A W interstitial defect in cubic BAs (F-43m) (electrically neutral) was studied in HSE06 (remark: from a small supercell, whose images affect the defect strongly), where its tungsten–boron distance for the 4 closest boron neighbors equals 2.14 Å, its force constant k of the W–B stretch (4 nearest B atoms) equals 7.7 eV/Å², its tungsten–arsenic distance for the 6 closest arsenic neighbors equals 2.55 Å and its force constant k of the W–As stretch (6 nearest As atoms) equals 9.8 eV/Å².